{"formula": "atomic I adsorbed on Al-terminated θ-CuAl2(001) precovered with 8.2 Cl per nm²", "case": "1.46 nm² cell", "xc": "rev-vdW-DF2", "remark": "the surface itself rearranges; the layer rearranges into a higher form than its reference, and a lower one may exist", "shortest bond from adsorbate I to surface Al [Å]": 2.58}